Computed values

- zinc blende SiC, substitutional Be on the Si site, charge state -1, 1 unpaired electron, free-carrier scattering neglected, defect concentration 1 × 10²⁰ cm⁻³: HSE06 (partly with r²SCAN force constants) + T-matrix and Boltzmann transport (remark: the same calculation in r2SCAN missed its lab check on dopants that give free carriers; leaves out scattering by the defect's spin or reorientation; may not be converged in the phonon mesh; from a small supercell, whose images affect the defect strongly) lattice thermal conductivity at 300 K (with only the defect's mass change) 442 W/(m K)